clean TiN(100), F atom (in C5H2F5O2; bonded to C; one of 4 alike) of reacted hexafluoroacetylacetone (enol) (split into C5H2F5O2 (on Ti) and F (on Ti)), surface concentration Γ = 0.86 nm⁻²; PBEsol ΔSCF on r²SCAN+rVV10 geometries (remark: its lab check passed, but had no case like this; other products may be lower); BE(F 1s) relative to the Fermi edge with single-line experimental calibration: 688.79 eV
α-cristobalite SiO2(101) with 2.4 OSiMe3 and 2.4 OH per nm², F atom (bonded to C of the surface) of reacted ClF3 (split into CH3Cl (with CH3 from the slab, with no bond to the surface), CH3F (with CH3 from the slab, with no bond to the surface) and 2 × F (on Si)), coverage 0.61 per nm²; HSE06 ΔSCF on r²SCAN+rVV10 geometries (remark: its lab check passed, but had no case like this; one of several forms of this termination; other products may be lower); F 1s core-level binding energy (CLBE, from the surface's pre-adsorption vacuum level, aligned to one measured peak): 691.55 eV
clean RuAl(110), F atom (bonded to Al and Ru of the surface) of reacted ClF3 (split into Cl (on Al and Ru), F (on Al and Ru) and 2 × F (on Al)), surface concentration Γ = 1.00 nm⁻²; r²SCAN ΔSCF on r²SCAN+rVV10 geometries (remark: its lab check passed, but had no case like this; other products may be lower); BE(F 1s) relative to the Fermi edge with single-line experimental calibration: 684.19 eV
bare (111)-oriented copper surface, F atom (bonded to 3 Cu of the surface; one of 2 alike) of reacted XeF2 (split into Xe (with no bond to the surface) and 2 × F (on Cu)), surface concentration Γ = 1.14 nm⁻²; RPBE ΔSCF on r²SCAN+rVV10 geometries (remark: its lab check passed, but had no case like this; other products may be lower); BE(F 1s) relative to the Fermi edge with single-line experimental calibration: 683.08 eV
Ru(0001)-(2×2) with 0.25 ML of O in hcp sites, F atom (in a molecule with no bond to the surface; bonded to Cl; F-Cl 1.67 Å) of intact adsorbed ClF3, surface concentration Γ = 0.99 nm⁻²; r²SCAN ΔSCF on r²SCAN+rVV10 geometries (remark: its lab check passed, but had no case like this; partly dissociated, with a bond stretched by over 18%; at best metastable, as a reacted form is lower; a charge-transfer final state, so the main line may lie higher); BE(F 1s) relative to the Fermi edge with single-line experimental calibration: 683.61 eV
bare Al(111), F atom (in F5Mo; bonded to Mo, and to Al of the surface; one of 4 alike) of the adsorbed product of the step MoF6 → MoF5* + F*, coverage 0.91 per nm²; PBEsol ΔSCF on r²SCAN+rVV10 geometries (remark: its lab check passed, but had no case like this; the product may have lower forms); BE(F 1s) relative to the Fermi edge with single-line experimental calibration: 685.34 eV
clean NiAl(110), F atom (bonded to C; one of 6 alike) of intact adsorbed hexafluoroacetylacetone (enol), surface concentration Γ = 1.08 nm⁻²; PBEsol ΔSCF on r²SCAN+rVV10 geometries (remark: its lab check passed, but had no case like this); BE(F 1s) relative to the Fermi edge with single-line experimental calibration: 687.50 eV
Ir(111), with a quarter layer of O in fcc hollows (2×2), F atom (in a molecule with no bond to the surface; bonded to Cl; F-Cl 1.69 Å) of intact adsorbed ClF3, coverage 0.98 per nm²; RPBE ΔSCF on r²SCAN+rVV10 geometries (remark: its lab check passed, but had no case like this; partly dissociated, with a bond stretched by over 18%; at best metastable, as a reacted form is lower; a charge-transfer final state, so the main line may lie higher); BE(F 1s) relative to the Fermi edge with single-line experimental calibration: 683.09 eV
clean C54-TiSi2(001) slab, F atom (in C4F5; bonded to C; F-C 1.36 Å; one of 4 alike) of reacted octafluorocyclobutane (split into F (on Ti), C4F5 (on Ti) and 2 × F (on Si and Ti)), surface concentration Γ = 0.64 nm⁻²; PBEsol ΔSCF on r²SCAN+rVV10 geometries (remark: its lab check passed, but had no case like this; the thin slab distorts; the surface is metastable, as it has a lower form; other products may be lower); BE(F 1s) relative to the Fermi edge with single-line experimental calibration: 686.61 eV
a-Al2O3 functionalized with OH at 7.2 groups/nm², F atom (in a molecule with no bond to the surface; bonded to S; F-S 1.57 Å) of intact adsorbed SF4, surface concentration Γ = 0.90 nm⁻²; PBEsol ΔSCF on r²SCAN+rVV10 geometries (remark: its lab check passed, but had no case like this; one small patch, and a learned potential made the glass; the surface is metastable, as it has a lower form; partly dissociated, with a bond stretched by over 18%; at best metastable, as a reacted form is lower; less sure, as electrons probably drifted into a level that the hole pulls down); F 1s core-level binding energy (CLBE, from the surface's pre-adsorption vacuum level, aligned to one measured peak): 693.79 eV
bare (110)-oriented molybdenum surface, F atom (in F3W; bonded to W) of the adsorbed product of the step WF4* → WF3* + F* (earlier: WF6 dissociates at its bond to F, then the fragment gives F to the face), surface concentration Γ = 0.89 nm⁻²; r²SCAN ΔSCF on r²SCAN+rVV10 geometries (remark: its lab check passed, but had no case like this; the product may have lower forms); BE(F 1s) relative to the Fermi edge with single-line experimental calibration: 683.38 eV
monoclinic HfO2(-111) hydroxylated to 2.3 bridged and 2.3 terminal OH groups/nm², F atom (in F5Mo; bonded to Mo; one of 2 alike) of the adsorbed product of the step O-H* + MoF6 → O-MoF5* + HF, surface concentration Γ = 0.76 nm⁻²; r²SCAN ΔSCF on r²SCAN+rVV10 geometries (remark: its lab check passed, but had no case like this; the product may have lower forms); F 1s core-level binding energy (CLBE, from the surface's pre-adsorption vacuum level, aligned to one measured peak): 689.78 eV